Ba2MoO4 (Immm); r2SCAN+U; mean atoms-in-molecules (AIM) basin volume for Ba 23.1 Å³; mean atoms-in-molecules (AIM) basin volume for Mo 10.3 Å³; mean atoms-in-molecules (AIM) basin volume for O 13.6 Å³
In$_{2}$CrPuO$_{8}$ (Cmmm, #65); r2SCAN+U; mean atoms-in-molecules (AIM) basin volume for In 11.4 Å³; mean atoms-in-molecules (AIM) basin volume for Cr 7.1 Å³; mean atoms-in-molecules (AIM) basin volume for Pu 14.2 Å³; mean atoms-in-molecules (AIM) basin volume for O 13.0 Å³